Computed values

DD-PBE0 on HSE06 geometries run on wurtzite AlN [P63mc], Sc on Al's site next to a vacancy of N, charge 0, spin 1/2, about Cs symmetry, nucleus: Al with 3 N at 1.88 to 1.90 Å, 2.93 Å from the atom with the most spin (remark: the isotropic part lacks core polarization) finished: ²⁷Al isotropic hyperfine coupling constant = -35.6 MHz, axial part b of the aluminum-27 hyperfine interaction (A∥ = A_iso + 2b) = -2.62 MHz